Simulation summary

crystal  system  theory  remark  result
freestanding (001)-oriented Hf0.5Zr0.5O2 thin film 6 cation layers thick, cut from the ferroelectric orthorhombic Pca2_1 phase  polar axis c, Hf and Zr in alternate planes, with 1 HCl taken up on each face per 26 Å² cell, faces named by its polarization as cut  HSE06 on r2SCAN+rVV10 geometries  not checked against measurements; the film left that phase as it relaxed, and what it became depends on the search; rough, as the bare film leaves this phase  energy of adsorption on the initially bare film, per HCl (negative when energetically favoured) -1.772 eV
freestanding (001)-oriented ZrO2 thin film 6 cation layers thick, cut from the ferroelectric orthorhombic Pca2_1 phase  polar axis c, at +1.5% biaxial strain, with 1 × (OH⁻ added on the positive face and H⁺ added on the negative face) per 27 Å² cell  PBEsol on r2SCAN+rVV10 geometries  not checked against measurements; rough, as the bare film leaves this phase  reaction energy ΔE per +/− charge pair deposited on the surfaces of the adsorbate-free slab, with H2O as reactant (negative if downhill) -0.830 eV
a free-standing (100) film of 6 cation layers cut from polar orthorhombic (Pca21) HfO2  polar axis c, with 1 H2O taken up on each face per 25 Å² cell  PBEsol on r2SCAN+rVV10 geometries  the same calculation in r2SCAN+rVV10 missed its lab check; the bare film is only metastable  energy of adsorption on the initially bare film, per H2O (negative when energetically favoured) -1.983 eV